Computed values

KMnH3 [Pm-3m], AFM, alternating (111) planes by PBEsol => mass density 2.767 g/cm^3, average nearest-neighbor distance 2.099 angstrom
ordered HgS0.5Te0.5 [Cm] by r2SCAN => mass density 7.606 g/cm^3, average nearest-neighbor distance 2.636 angstrom, a-axis lattice constant 29.01 angstrom, b lattice parameter 4.426 angstrom, lattice parameter c 7.658 angstrom, β (conventional cell) 94.92 degrees